tetragonal Cu₉Fe₉S₁₆ (space group No. 111) by r2SCAN → average net Bader charge per Cu atom 0.58 e, average net Bader charge per Fe atom 1.05 e, average net Bader charge per S atom -0.91 e
hexagonal Zr₃In₃Al₂ (space group No. 189) by r2SCAN → average net Bader charge per Zr atom 1.02 e, average net Bader charge per In atom -0.54 e, average net Bader charge per Al atom -0.71 e
tetragonal PbCdSnCl₆ (space group No. 102) by r²SCAN+rVV10 → average net Bader charge per Pb atom 1.36 e, average net Bader charge per Cd atom 1.25 e, average net Bader charge per Sn atom 1.38 e, average net Bader charge per Cl atom -0.66 e
Ge2SiS6 (space group Ibam) by r2SCAN → average net Bader charge per Ge atom 1.42 e, average net Bader charge per Si atom 2.68 e, average net Bader charge per S atom -0.92 e
orthorhombic Tb₈CrTe₁₃Cl (space group No. 36) by r²SCAN+rVV10 → average net Bader charge per Tb atom 1.75 e, average net Bader charge per Cr atom 1.04 e, average net Bader charge per Te atom -1.10 e, average net Bader charge per Cl atom -0.81 e
orthorhombic ZrRuGe₂ (space group No. 55) by r2SCAN → average net Bader charge per Zr atom 1.54 e, average net Bader charge per Ru atom -0.65 e, average net Bader charge per Ge atom -0.44 e
La2Ni2Al (space group Cmmm) by r2SCAN → average net Bader charge per La atom 1.23 e, average net Bader charge per Ni atom -0.98 e, average net Bader charge per Al atom -0.49 e
orthorhombic Mn₃PdPt₄ (space group No. 65) by r2SCAN → average net Bader charge per Mn atom 1.01 e, average net Bader charge per Pd atom -0.16 e, average net Bader charge per Pt atom -0.71 e
rhombohedral Y₈GeAs₃Te₃ (space group No. 166) by r²SCAN+rVV10 → average net Bader charge per Y atom 1.61 e, average net Bader charge per Ge atom -2.12 e, average net Bader charge per As atom -2.05 e, average net Bader charge per Te atom -1.53 e
NaSr2PuO6 (space group P21/c) by r²SCAN+U → average net Bader charge per Na atom 0.88 e, average net Bader charge per Sr atom 1.64 e, average net Bader charge per Pu atom 2.69 e, average net Bader charge per O atom -1.14 e
trigonal NiRh₄Pt₇ (space group No. 164) by r2SCAN → average net Bader charge per Ni atom 0.43 e, average net Bader charge per Rh atom 0.16 e, average net Bader charge per Pt atom -0.15 e
monoclinic Sr₂Ca₃Si₄ (space group No. 14) by r2SCAN → average net Bader charge per Sr atom 1.33 e, average net Bader charge per Ca atom 1.34 e, average net Bader charge per Si atom -1.67 e